a free-standing (0001) film of 6 cation layers cut from layered hexagonal (P63/mmc) AlN, indexed on a 3.3 × 3.3 × 4.1 Å cell, bare by r²SCAN+rVV10 (remark: not checked against measurements; the k-mesh can miss a band edge) → two-surface average ionization energy (IE) 5.59 eV, electron affinity averaged over both surfaces 1.59 eV, computed band-gap energy (counting any surface states) 4.00 eV
BH3(ads) on clean Ir(111), coverage 0.98 × 10¹⁴ cm⁻², molecular state by RPBE (remark: the same calculation in r2SCAN+rVV10 missed its lab check; at best metastable, as a reacted form is lower in r2SCAN+rVV10) → adsorption energy relative to ½ B2H6 -1.13 eV
gas-phase dissociation Ru(CO)3(NMe3)⁻ → Ru(CO)3⁻ + NMe3 by ωB97M-V//ωB97X-D3(BJ) (remark: not checked against measurements) → dissociation energy at 0 K 0.52 eV
electron-impact fragmentation of MoOCl(OH) gas into the cation MoO(OH)⁺ and the atomic anion Cl⁻ by B2GP-PLYP-D3(BJ)//ωB97X-D3(BJ) (remark: not checked against measurements) → thermochemical threshold at 0 K 8.70 eV